DFT results

1. CdHgZn2S4 (space group Ama2): N12 (remark: doubtful: it includes the strain energy of another functional's geometry) E_f -0.52 eV/atom
2. PdTeO3 (space group P21/m, monoclinic), (001) in-plane biaxial strain of +2%: r²SCAN+rVV10 volume per atom 15.4 Å^3/atom
3. MgCd2ZnTe4 (space group R3m), R3m order with 30% unlike pairs: hybrid DFT (HSE06) crystal density 5.144 g/cm^3, average nearest-neighbor distance 2.758 Å, a 4.545 Å, unit cell dimension c 89.31 Å
4. C4H6N6Se3 (space group C2/c, monoclinic): DFT (LDA) (remark: doubtful) electron effective mass m* 5.86 mₑ
5. ordered Mg0.75Cd0.25O (space group Cmmm, orthorhombic): DFT (PBEsol) (remark: doubtful) hole effective mass (harmonic mean over directions) 0.979 mₑ
6. Cd2Mg3Se5 (space group I-4m2): evGW@r²SCAN calculated minimum direct band gap 2.974 eV
7. InAl2P2Sb (space group Cm, monoclinic): hybrid DFT (HSE06) E_f -0.45 eV/atom
8. TaNbC2 (space group Pm): optB88-vdW (remark: doubtful: it includes the strain energy of another functional's geometry) total-energy difference E − E(ordered P2/m) 1.675 meV per atom
9. MnPd6In (space group Cmcm, orthorhombic): MACE-MPA-0 (machine-learned potential) polycrystalline shear modulus in the Voigt-Reuss-Hill approximation 47.68 GPa, VRH-averaged elastic modulus E 128.1 GPa, ω_max(Γ) of the simulation cell 200.5 cm-1, total-energy difference E − E(ordered I4mm) 3.955 meV per atom, polycrystalline Poisson's ratio ν (Hill average) 0.343, longitudinal sound speed in the polycrystalline material 4.365 km/s
10. Sc2IrCoGa4 (space group Amm2, orthorhombic), (001) in-plane biaxial strain of -2%: DFT (r2SCAN) density of states within about 0.2 eV of the Fermi energy 0.668 states/eV per atom, strain energy 9.593 meV per atom, average in-plane stress (tensile positive) -4.634 GPa
11. IrNi12Ga3 (space group P4/mmm, tetragonal): MS-PBEl (remark: doubtful: it includes the strain energy of another functional's geometry) E_f -0.22 eV/atom
12. Mn3Sn2 (space group Pnma), -2.25% biaxial strain in the (001) plane, other dimensions held: hybrid DFT (HSE06) (remark: doubtful) strain energy 8.543 meV per atom, average in-plane stress (tensile positive) -3.069 GPa
13. Mg3V2Se8 (space group R-3m, rhombohedral): hybrid DFT (HSE06) E_f -0.68 eV/atom
14. ZrV5Cr2 (space group I4/mmm, tetragonal): hybrid DFT (HSE06) calculated energy gap 0.00 eV
15. ZnSe (space group P63mc), -2.4% uniaxial strain along [11-20], other dimensions held: DFT (PBEsol) (remark: doubtful) relative permittivity εr (electronic contribution, averaged over directions) 7.362, n∞ (orientational average) 2.713; vs experimental value: unstrained ZnSe (F-43m): refractive index = 2.44 (at 2000 nm, 298 K); unstrained ZnSe (phase not stated): electronic permittivity = 5.9 (optical dielectric constant)
16. CaMgCu2As2 (space group P-3m1): hybrid DFT (HSE06) calculated energy gap 0.43 eV